Calculated properties

gas-phase reaction BH2(NHMe) → BH3 + HN=CH2
functional: ωB97M-V//PBE0-D3(BJ)
remark: not checked against measurements
reaction enthalpy change, ΔH$_{rxn}$ (298 K): 268.5 kJ mol⁻¹
Gibbs free energy of reaction at 298 K and 1 bar: 225 kJ mol⁻¹
Gibbs free energy of reaction at 500 K and 1 bar: 194 kJ mol⁻¹
Gibbs free energy of reaction at 700 K and 1 bar: 165 kJ mol⁻¹